Simulation summary

Calculations on Mo_Zr in monoclinic zirconia (P2_1/c) (charge +1, spin 1/2, about C1 symmetry, nucleus: Zr with 7 O at 2.05 to 2.27 Å, 3.43 Å from the atom with the most spin) with DFT-HSE06 (remark: hardly checked against measurements for such a metal; the isotropic part lacks core polarization) yield an axial ⁹¹Zr hyperfine coupling b (A∥ = a + 2b) of -1.32 MHz.